DFT results

DFT-HSE06 run on ferroelectric lithium metatantalate (space group R3c, No. 161) finished: calculated band gap = 5.33 eV [measured: band gap = 4.7 eV]
DFT (LDA) run on GeSi₂N₄ (space group Pm, No. 6), In-for-Ge substitution (InGe) (site 1 of 2), 1 in every 4 substituted (remark: doubtful: it includes the strain energy of another functional's geometry) finished: substitution energy = 3.24 eV
DFT-PBEsol run on Ca₄As₂Se (space group P6̄m2, No. 187) finished: bulk modulus = 40 GPa
DFT-PBE run on Cu (space group Fm-3m), (001) surface, 10.9 Å film finished: density of states within about 0.2 eV of the Fermi level = 0.303 states/eV per atom
DFT-PBEsol run on Si₂GeO₆ (space group C2, No. 5) finished: volume = 13.1 Å³ per atom
DFT (LDA) run on GeC₃ (space group P4̄m2, No. 115) (remark: doubtful: the cell and its end members may not have kept one structure) finished: energy of mixing from Ge and C in the Fd-3m structure = 807.2 meV/atom
DFT-PBEsol run on boron nitride (BN), Zn-on-B substitution in a sheet, in-plane ε_xx = ε_yy = +1.6%, 1/16 substitution finished: net spin moment of the cell = 1 μB, largest spin moment on one atom = 0.150 μB
DFT-PBE run on Sn₄C₃Ge (112̄0) (space group R3m, No. 160), 5.7 Å slab finished: surface energy = 0.34 J/m²
DFT-PBE run on beta-antimony dioxide (100) (space group C2/c, No. 15), 8.7 Å slab (remark: doubtful: it includes the strain energy of another functional's geometry) finished: surface energy = 0.98 J/m²
r2SCAN+D3(BJ) run on WMoSe4 (space group Pmmn) finished: lattice constant a = 3.301 Å, lattice constant b = 13.04 Å, lattice constant c = 5.719 Å
GFN1-xTB (tight binding) run on ordered ZrSe₁.₅S₀.₅, 2D sheet (remark: doubtful: the cell and its end members may not have kept one structure) finished: energy of mixing from ZrS2 and ZrSe2 as such sheets = -15.42 meV/atom
DFT-r2SCAN run on ordered Zr₀.₂₅Ti₀.₇₅O₂ (100) (space group Cmmm, No. 65), 9.7 Å slab finished: electron affinity = 5.73 eV
SevenNet-l3i5+D3(BJ) (machine-learned potential) run on Ga₃As₂Sb (space group Cm, No. 8), neutral Sb on the Ga site (SbGa) (next to 2 As and 2 Sb), 30-atom simulation cell, with respect to the elemental phases finished: defect formation energy = 1.37 eV
r2SCAN+D3(BJ) run on MgSnO₂ (space group Pm, No. 6), Al-for-Mg substitution (AlMg) (site 2 of 3), 1 in every 6 substituted (remark: doubtful) finished: net spin moment of the cell = 0.500 μB, largest spin moment on one atom = 0.037 μB
rSCAN run on CuAu-I ordered In₀.₅Ga₀.₅As, Ge-for-As substitution (GeAs), 1 in every 16 substituted (remark: doubtful: it includes the strain energy of another functional's geometry) finished: substitution energy = 1.37 eV
HSEsol run on MoSeTe (space group P63mc), sheet, 2 layers (remark: doubtful) finished: electron affinity = 4.79 eV